Calculated properties

1. RbKCaSnO₄ (P2/m), ε_biax = +1.5% in the (001) plane: r2SCAN static permittivity 11.4
2. MgSiO3 (R3c): N12 static permittivity 13.3; vs experimental value: MgSiO3 (enstatite, Pbca): static permittivity 8.23 (natural mineral)
3. TiSi3C4 (Pmm2), +1% biaxial strain in the (001) plane, other dimensions held: r2SCAN+D3(BJ)-ATM static permittivity 13.9
4. Sr₂SeH₂ (I4/mmm): AM05 static permittivity 13.4
5. KAgO₂ (C2/c), ε_biax = +1.5% in the (001) plane: r2SCAN static permittivity 6.3
6. Sr₂AlBiO₆ (I4/m): PBEsol (remark: doubtful) static permittivity 20.2
7. CsRb2BiF6 (R3), +0.5% biaxial strain in the (0001) plane: PBEsol static permittivity 6.9
8. ScSbSe₃ (P2₁/m): PBEsol (remark: doubtful) static permittivity 40.6
9. Be₂Zn₃CdTe₆ (P1): r2SCAN static permittivity 10.0
10. wolframite indium tantalate (P2/c): r2SCAN static permittivity 17.0
11. Sr₂SnO₂SeS (Cm): PBEsol static permittivity 17.9
12. KCaI2Br (P1), +3% biaxial strain in the (001) plane: r2SCAN static permittivity 6.1
13. strontium peroxide (SrO₂) (Cmcm), [001] axis strained uniaxially by +2.25%: r2SCAN+D3(BJ) static permittivity 6.9
14. magnesium selenate (MgSeO₄) (I4̄): PBEsol static permittivity 3.8
15. lutetium niobate (LuNbO₄) (P4/nbm): r2SCAN+D3(BJ) static permittivity 22.0; vs experimental value: LuNbO4 (C2/c): static permittivity 17.4 (ceramic, microwave frequency (GHz))
16. ordered BaSe₀.₈Te₀.₂ (Immm): PBEsol static permittivity 14.1
17. Cs₂PdH₄ (P4₂/mnm), [001] axis strained uniaxially by +2.4%: PBEsol static permittivity 6.3
18. RbSrCO₃F (P6̄m2), ε_biax = +1% in the (101̄0) plane: PBEsol static permittivity 7.9
19. ordered In₀.₇₅Al₀.₂₅P (R3m), shear strain of +2.25% between the [112̄0] and [0001] directions: PBEsol (remark: doubtful) static permittivity 13.0
20. pyrochlore Sc2Si2O7 (Fd-3m): r2SCAN static permittivity 22.5
21. Sc3In3Ga2N8 (P2/m), -1.2% biaxial strain in the (010) plane: PBEsol static permittivity 55.4
22. Na₂LiInBrCl₅ (P1): r2SCAN static permittivity 6.4
23. K₂PtS₂ (Cmc2₁), under 2 GPa pressure: r2SCAN static permittivity 7.6
24. orthorhombic bismuth metasilicate (Cmc2₁): PBEsol static permittivity 31.0; vs experimental value: static permittivity 30 (orthorhombic)